DFT results

Cs2RbBr3 (space group P-3m1)
functional: r2SCAN+rVV10
effective mass of conduction electrons within the a–b plane: 0.38 mₑ
electron effective mass along c: 0.39 mₑ

Mg1 Mn3 O12 Y4 (space group No. 2)
functional: r2SCAN+U
electron effective mass at 10° from [1−10]: 0.99 mₑ
electron effective mass along c: 1.2 mₑ
electron effective mass at 13° from [110]: 1.6 mₑ

C14H16BrNO4 (space group No. 4)
functional: r2SCAN+rVV10
b-axis electron effective mass: 5.0 mₑ
a-axis electron effective mass: 20 mₑ

NaRhP2O7 (space group P21)
functional: DFT (r2SCAN)
electron effective mass at 5° from [10−1]: 0.92 mₑ
b-axis electron effective mass: 1.1 mₑ
me* (23° from a*): 3.2 mₑ

Ag2 Be1 Cl4 (space group No. 121)
functional: r2SCAN+rVV10
effective mass of conduction electrons within the a–b plane: 0.37 mₑ
electron effective mass along c: 0.52 mₑ

Al1 Ga1 Sr2 Te5 (space group No. 36)
functional: r2SCAN+rVV10
a-axis electron effective mass: 0.14 mₑ
electron effective mass along c: 0.50 mₑ
b-axis electron effective mass: 2.2 mₑ

SnTeS4 (space group P2/m)
functional: r2SCAN+rVV10
me* (5° from a*): 0.32 mₑ
b-axis electron effective mass: 0.53 mₑ
electron effective mass at 5° from the c axis: 0.69 mₑ

Li4 Nb1 O6 Rh1 (space group No. 5)
functional: DFT (r2SCAN)
me* (7° from [100]): 3.0 mₑ
b-axis electron effective mass: 4.8 mₑ
electron effective mass me* at 7° from the (001) normal: 6.5 mₑ